Computed values

RPBE on r2SCAN+rVV10 geometries gives a polar o-phase (Pca21) ZrO2 (001) layer between two grounded Si-terminated NiSi2 (001) contacts (8 cation layers thick, fluorite-type NiSi2 strained to match the film, abrupt interfaces, single domain, polarization relative to cubic fluorite) (remark: not checked against measurements; the electrode is strained by up to 5.8%; an electrode reconstructed) an out-of-plane internal field E_int in the film (positive if parallel to the polarization) of -0.1 MV/cm.

PBEsol on HSE06 geometries gives Ti-site Mo in tetragonal SrTiO3 (charge 0, spin 1, about C4h symmetry, nucleus: Mo with 6 O at 1.96 to 2.02 Å, part of the defect and with the most spin) (remark: transition-metal guests' couplings missed their lab check; some of the distortion may be the host's own; the orbital term is left out, and may be large) an a_iso for molybdenum-95 of 40.0 MHz and a molybdenum-95 axial hyperfine coupling b (A∥ = a + 2b) of -9.72 MHz.